Computed values

When a 2D form of Sb2S3 (R-3m) (thickness of 3 layers) is calculated with PBE+D3, the E_vac − E_CBM is 5.32 eV. When Lu2InAl2As(010) (Amm2) (6.3 Å thick film) is calculated with DFT (PBE), the E_surf is 0.86 J/m². When alpha-Sn (Fd-3m) is calculated with PET-OMat-S (machine-learned potential), the G_VRH is 17.57 GPa, the Young's modulus (Voigt–Reuss–Hill average) is 44.93 GPa, the elastic modulus C11 is 48.68 GPa, the elastic modulus C12 is 26.43 GPa, the elastic modulus C44 is 23.87 GPa and the Poisson's ratio from the Hill-averaged bulk and shear moduli is 0.279. As measured, Sn (Fd-3m) has a C11 of 69 GPa (gray tin, 300 K), a C12 of 29.3 GPa (gray tin) and a C44 of 36.2 GPa (gray tin, 300 K). As measured, Sn (I41/amd) has a shear modulus of 20 GPa and a Poisson's ratio of 0.33 (293 K, annealed). As measured, Sn (β, I41/amd) has a Young's modulus of 49.9 GPa (293 K). When Ti4AlSi3 (Pm) is calculated with DFT (r2SCAN), the length of lattice vector a is 5.062 Å, the lattice parameter b is 3.657 Å, the unit-cell parameter c is 6.600 Å and the lattice parameter β (conventional cell) is 90.14 deg. When Cu3Sn(0001) (P63/mmc) (4.3 Å thick film) is calculated with BLYP, the calculated electronic band gap is 0.00 eV. In experiments on bulk Cu3Sn (phase not stated), the band gap is 0 eV (a metal, no gap). We ran DFT (PBEsol) on the P_C defect in Cr3TaCN3 (P3m1) (on 1 of 4 sublattice sites) and found that its DOS near E_F (about ±0.4 eV) is 0.501 states/eV per atom, its net spin magnetisation per cell is 0.000 μB and its degree of spin polarisation around E_F is 0.59 %. We ran DFT (PBEsol) on the Ru_Co defect in VCoNiSi3 (R3m) (doped with 14.3% ruthenium) and found that its length of lattice vector a is 3.793 Å, its unit-cell parameter c is 18.90 Å, its avg. dopant–NN distance (8 neighbors) is 2.401 Å and its volumetric strain based on volume per atom is 1.496 %. We ran PBE+D3(BJ) on ordered Cd0.5Zn0.5Se(11-20) (R3m) (8.1 Å thick film) (remark: doubtful: it includes the strain energy of another functional's geometry) and found that its E_surf is 0.46 J/m². When the (101) surface of Zr2Ir (I4/mcm) (6.4 Å film) is calculated with DFT (LDA), the E_vac − E_F is 4.06 eV. We ran DFT (PBEsol) on a neutral Se-on-Ta antisite in WTaSe4 (P-6m2) (24-atom cell, from the pure elements) (remark: doubtful: it includes the strain energy of another functional's geometry) and found that its formation energy is 3.65 eV. We ran DFT (PBE) on the Ge_As defect in tetragonal Fe2As (P4/nmm) (doped with 12.5% germanium) and found that its length of lattice vector a is 3.670 Å, its unit-cell parameter c is 5.804 Å, its avg. dopant–NN distance (9 neighbors) is 2.487 Å and its volumetric strain based on volume per atom is 0.246 %. We ran DFT (PBE) on ordered Mg0.75Zn0.25O (Pm-3m) and found that its theoretical density is 4.298 g/cm3, its mean NN distance is 2.138 Å, its length of lattice vector a is 4.275 Å, its average distance from Mg to its 6 nearest neighbors is 2.138 Å and its average distance from Zn to its 6 nearest neighbors is 2.138 Å. We ran DFT (PBE) on ordered GaAl0.25In0.75O3 (R3) and found that its calculated electronic band gap is 1.91 eV. We ran MACE-MPA-0+D3(BJ) (machine-learned potential) on AlNbO4 (Pnc2) and found that its G_VRH is 72.13 GPa and its Young's modulus (Voigt–Reuss–Hill average) is 191.0 GPa. When the (0001) surface of Fe3Ni2 (R-3m) (4.0 Å film) is calculated with vdW-DF2 (remark: doubtful: it includes the strain energy of another functional's geometry), the E_surf is 1.87 J/m². When TiSi (Cmmm) is calculated with PET-OMAD-S (machine-learned potential), the cell volume per atom is 14.1 A^3/atom. We ran PBE+D3 on ordered Al0.75In0.25N (Pm-3m) and found that its cell volume per atom is 9.7 A^3/atom. When ordered Mg0.25Cd0.25Zn0.5S (P3m1) is calculated with DFT (PBEsol), the cell volume per atom is 21.4 A^3/atom. We ran DFT (PBEsol) on ordered InP0.25Sb0.75 (Cm) and found that its average distance from In to its 4 nearest neighbors is 2.757 Å. When TiBrCl(100) (P4/nmm) (4.6 Å thick film) is calculated with DFT (PBEsol), the E_vac − E_CBM is 3.43 eV. When the Ga_Ge defect in ordered Ge0.5Si0.5O2 (C2221) (on 1 of 4 sublattice sites) is calculated with PBE+D3, the net spin magnetisation per cell is 1 μB and the largest single-site spin moment (m_max) is 0.177 μB. We ran DFT (PBE) on the (11-20) surface of ScCdInO4 (R3m) (5.2 Å film) and found that its mean NN distance is 2.062 Å, its geometric slab thickness excluding atomic radii is 3.878 Å and its minimum distance between any two atoms is 1.900 Å. When Sr3Zr2RuO9 (P-3m1) is calculated with MACE-MPA-0 (machine-learned potential), the formation energy is -2.88 eV/atom. When the Si_Bi defect in BiSbBr6 (R3) (on 1 of 4 sublattice sites) is calculated with PBE+D3(BJ) (remark: doubtful), the net spin magnetisation per cell is 0.997 μB.